Crystal & System & Functional & Remark & Energy of reaction between the separated reactants and the separated products [eV] & Desorption energy of the volatile product [eV] \\
\hline
HfF₄ (100) with one HfF₄ unit added & ligand transfer F* + Hhfac → hfac* + HF, which hands hfac to the added Hf atom (originally bonded to 6 F), 1.52 nm² surface cell & r²SCAN+rVV10 & not checked against measurements; the product has a lower form & -0.27 & 0.58 \\